First-principles data

When the gas-phase dissociative ionization e⁻ + AsMe2(SMe) → AsMe(SMe) + CH3⁺ + 2 e⁻ is calculated with CCSD(T)//ωB97X-D3(BJ) (remark: not checked against measurements), the thermodynamic energy threshold E$_{thr}$ at 0 K is 12.38 eV.